Computed values

## a free-standing (111) film of 2 cation layers cut from monoclinic (P21/c) Hf0.5Zr0.5O2, Hf and Zr in alternate planes, in-plane lattice relaxed, with areas as cut, bare
r2SCAN+rVV10 results
remark: not checked against measurements; the film left that phase as it relaxed, and what it became depends on the search
surface excess energy per unit area relative to the parent crystal, averaged over both sides: 1.100 J/m²
energy with respect to the bulk monoclinic (P21/c) phase: 840.5 meV per cation
magnitude of the vacuum potential step across the slab: 0.00 eV

## polar o-phase (Pca21) ZrO2 (111) film with 5 layers of metal ions and vacuum on both sides, polarization along c, fluorine substituted for oxygen 2:1 on both surfaces, 4 O replaced per surface per 46 Å² cell
r2SCAN+rVV10 results
remark: not checked against measurements; includes the effect of the field from its faces' net charge
area-normalized excess energy ΔE/2A (average of both faces, relative to the crystal and free HF and H2O at 0 K): -0.900 J/m²
energy measured from bulk monoclinic (P21/c) and reservoirs of free HF and H2O at 0 K: -222.3 meV per cation
oxygen-to-fluorine substitution energy of the bare film per O replaced by 2 F (reactant HF, byproduct H2O, negative if favorable): -1.777 eV

## polar o-phase (Pca21) HfO2 (100) film with 2 layers of metal ions and vacuum on both sides, polar axis: c, adsorbates: none
one-shot HSE06 on r2SCAN+rVV10 orbitals and geometries results
remark: not checked against measurements; the film left that phase as it relaxed, and what it became depends on the search
surface excess energy per unit area relative to the parent crystal, averaged over both sides: 1.301 J/m²
energy with respect to the bulk monoclinic (P21/c) phase: 1098.0 meV per cation